Computed values

an interstitial O atom beneath the ZrSi2(021) surface with Si termination (c < a < b setting, O coverage 1.6 nm⁻², lowest-energy site at depth 2.58–5.16 Å) was studied in BEEF-vdW on rescaled rev-vdW-DF2 geometries (remark: the same calculation in rev-vdW-DF2 missed its lab check on pure metals), where its energy of absorption of oxygen with respect to gaseous H2O minus H2 (negative when exothermic) equals 0.96 eV and its ΔE relative to on-surface O equals 2.35 eV.

W(100) with subsurface interstitial H (1.2 H/nm², most stable site at depth ≤ 2.15 Å) was studied in rev-vdW-DF2 (remark: this method missed its lab check on pure metals), where its incorporation energy of H with μ_H = ½ E(H2) (gas-phase molecule, negative if exothermic) equals 0.76 eV and its ΔE relative to on-surface H equals 1.65 eV.